According to r²SCAN+rVV10, C14H17N5OS2Zn [No. 2] has a formation enthalpy of -0.09 eV atom⁻¹.